Computed values

Q: What does HSE06-D3//r2SCAN+rVV10 give for ethylene glycol adsorbed on α-cristobalite SiO2(101) with 4.9 single silanols per nm² (coverage 0.61 per nm², intact) (remark: the same calculation in r2SCAN+rVV10 missed its lab check)?
A: The binding energy to the surface (negative if bound) is -1.04 eV.